We ran LDA on C₂₈H₁₄Br₂N₄ (P1̄) (remark: doubtful: it includes the strain energy of another functional's geometry) and found that its enthalpy of formation is 0.0 eV/atom.